According to GGA-PBEsol, the (110) surface of B2 ScZn in Pm-3m (11.7 Å film) has a work function of 3.9 eV.

According to PET-MAD-S 1.6 (machine-learned potential), Ag substituting for Mg (Ag$_\text{Mg}$) in tetragonal AlPt$_{2}$Mg in I4/mmm, #139 (1 of 8 replaced) has a substitution energy of 1.5 eV.

According to r²SCAN, Sr substituting for La (Sr$_\text{La}$) in cubic AgLaMg$_{2}$ in F$\bar{4}$3m, #216 (1 of 8 replaced) has a substitution energy of 0.8 eV.

According to optPBE-vdW, Cd substituting for Cu (Cd$_\text{Cu}$) in tetragonal CuZr$_{2}$S$_{4}$ in I4$_{1}$/amd, #141 (1 of 4 replaced) has a density of states within about 0.4 eV of the Fermi level of 0.440 states/eV per atom.

According to GGA-PBEsol, In substituting for Zr (In$_\text{Zr}$) in monoclinic ZrGe$_{2}$N$_{4}$ in Cc, #9 (dopant: In, 25%) (remark: doubtful) has a calculated widest gap near the Fermi level of 1.047 eV.

According to SevenNet-l3i5 (machine-learned potential), trigonal Na$_{2}$TeF$_{6}$ in P312, #149 has a volume of 16 Å³ per atom.

According to r²SCAN, Ni substituting for Fe (Ni$_\text{Fe}$) in tetragonal Al$_{2}$MnFe in P4/mmm, #123 (1 of 8 replaced) (remark: doubtful: the cells may be in different spin or electronic states, so their differences needn't come from the stated change) has a substitution energy of -1.6 eV.

At the r²SCAN level, 2H-Si$_{0.5}$Ge$_{0.5}$ shows a shear modulus (Hill average) of 63.79 GPa, a Young's modulus (Hill average) of 152.8 GPa, an elastic constant C11 of 179.9 GPa, an elastic constant C12 of 44.51 GPa, an elastic constant C13 of 25.93 GPa and an elastic constant C33 of 206.5 GPa.

According to GGA-PBEsol, hexagonal GeC in P$\bar{6}$m2, #187 has a volume of 12 Å³ per atom.

According to mBEEF, a neutral Hf-on-Pt antisite (site 2 of 4) in HfPt9Sn2 in P4/mmm (24-atom cell) has a density of states within about 0.4 eV of the Fermi level of 0.366 states/eV per atom.

According to HSE, monoclinic MoTaN in Cm, #8 has a calculated band gap of 0.0 eV.

At the r²SCAN level, a (010)-oriented surface of monoclinic NaO$_{2}$Br in P2$_{1}$/c, #14 (11.3 Å slab) shows an electron affinity of 2.5 eV.